[optB86b-vdW] Pd2Se3 [Pmmn, No. 59]: magnetic moment = 0.0 μB per atom
[HSE06] Ba3P2S8 [P-3m1, No. 164]: magnetic moment = 0.0 μB per atom
[r²SCAN] Ca2BN2F [Pnma, No. 62]: magnetic moment = 0.0 μB per atom
[r²SCAN] LaRuGe3 [I4mm, No. 107]: magnetic moment = 0.0 μB per atom
[r²SCAN+U] CaLaCrVO6 [Pc, No. 7]: magnetic moment = 0.0 μB per atom
[r²SCAN] SrAl2O4 [P21/m, No. 11]: magnetic moment = 0.0 μB per atom
[r²SCAN] ThCo2B2 [I4/mmm]: magnetic moment = 0.0 μB per atom
[HSE06] Cu2HgSiTeS3 [Cm, No. 8]: magnetic moment = 0.0 μB per atom
[r²SCAN] KFeO2 [I-42d, No. 122]: magnetic moment = 0.0 μB per atom
[r²SCAN+rVV10] CdSn2As2 [R-3m]: magnetic moment = 0.0 μB per atom
[r²SCAN] Nb5Ga [Cmmm, No. 65]: magnetic moment = 0.0 μB per atom
[r²SCAN+U] MgFeSn2O6 [P1, No. 1]: magnetic moment = 0.0 μB per atom